DFT results

Ga-Zn-O in the amorphous phase (Ga:Zn at. ratio 1:1), O atom (bonded to 2 Ga and 1 Zn; 3.23 Å from the defect) (the higher in coupling of 2 such) at an O vacancy with one H 2.4 Å away (charge -1; as H on metal; the missing O was bonded to 1 Ga and 2 Zn; the metals nearest to the vacant site are Ga at 1.4 Å, Zn at 1.6 Å, Zn at 1.7 Å, Ga at 3.3 Å and Ga at 3.4 Å) by LAK on r²SCAN geometries (remark: such values missed their lab check; a learned potential made the glass; metals trap two of the electrons; the sign means little, as η is near 1) -> C_Q (e²qQ/h) of ¹⁷O 5.22 MHz
Ga-Zn-O in the amorphous phase (Ga:Zn at. ratio 2:1), O atom (bonded to 4 Zn; 3.15 Å from the defect) at interstitial H (charge +1; as a hydroxyl; nearest metals Ga at 2.3 Å, Zn at 2.6 Å, Zn at 2.6 Å, Ga at 3.1 Å and Zn at 3.1 Å) by LAK on r²SCAN geometries (remark: such values missed their lab check; a learned potential made the glass; the sign means little, as η is near 1) -> C_Q (e²qQ/h) of ¹⁷O 1.89 MHz
amorphous Ga-Zn oxide (Ga:Zn = 5:1), O atom (bonded to 2 Ga and 1 Zn; 2.87 Å from the defect) at an O vacancy holding one H (charge -1; as H on metal; the missing O was bonded to 3 Ga; nearest metals Ga at 1.6 Å, Ga at 1.7 Å, Ga at 2.2 Å, Ga at 3.2 Å and Ga at 3.3 Å) by r²SCAN (remark: such values missed their lab check; a learned potential made the glass; metals trap two of the electrons) -> C_Q (e²qQ/h) of ¹⁷O 5.82 MHz, quadrupolar asymmetry parameter η$_{Q}$ 0.45
amorphous multicomponent oxide with In, Ga and Zn cations in a mole ratio of 10:1:1, O atom (bonded to 3 In at 2.08 to 2.13 Å), pristine structure from quench run 5 by r²SCAN (remark: such values missed their lab check; a learned potential made the glass) -> C_Q (e²qQ/h) of ¹⁷O 4.31 MHz, quadrupolar asymmetry parameter η$_{Q}$ 0.61
In-Ga-O in the amorphous phase (In:Ga at. ratio 1:5), O atom (bonded to 3 Ga; 2.55 Å from the defect) at interstitial H (charge -1; as H on metal; nearest metals Ga at 1.6 Å, Ga at 1.7 Å, Ga at 2.7 Å, Ga at 3.1 Å and Ga at 3.1 Å) by r²SCAN (remark: such values missed their lab check; a learned potential made the glass; usually not the lowest form at this charge) -> C_Q (e²qQ/h) of ¹⁷O 5.82 MHz, quadrupolar asymmetry parameter η$_{Q}$ 0.17
amorphous Ga2O3, O atom (bonded to 3 Ga; 2.46 Å from the defect) at interstitial H (charge -1; as H on metal; nearest metals Ga at 1.5 Å, Ga at 2.4 Å, Ga at 3.1 Å, Ga at 3.2 Å and Ga at 3.3 Å) by HSE06 on r²SCAN geometries (remark: such values missed their lab check; a learned potential made the glass; usually not the lowest form at this charge) -> C_Q (e²qQ/h) of ¹⁷O 6.94 MHz
In-Ga-O in the amorphous phase (In:Ga at. ratio 1:1), O atom (bonded to 3 In and 1 Ga; to 2 In and 1 Ga without the defect; 2.97 Å from the defect) at an O vacancy holding two H (charge 0; as two H on metals; the missing O was bonded to 3 In and 1 Ga; nearest metals In at 1.9 Å, In at 2.1 Å, Ga at 2.4 Å, In at 2.5 Å and In at 3.9 Å) by HSE06 on r²SCAN geometries (remark: such values missed their lab check; a learned potential made the glass) -> C_Q (e²qQ/h) of ¹⁷O -3.01 MHz
In-Ga-O in the amorphous phase (In:Ga at. ratio 1:2), O atom (bonded to 3 Ga; 2.83 Å from the defect) at an O vacancy holding two H (charge 0; as two H on metals; the missing O was bonded to 3 Ga; nearest metals Ga at 1.9 Å, Ga at 2.3 Å, Ga at 2.7 Å, Ga at 3.0 Å and Ga at 3.3 Å) by LAK on r²SCAN geometries (remark: such values missed their lab check; a learned potential made the glass; includes a lasting rearrangement of the glass) -> C_Q (e²qQ/h) of ¹⁷O 5.04 MHz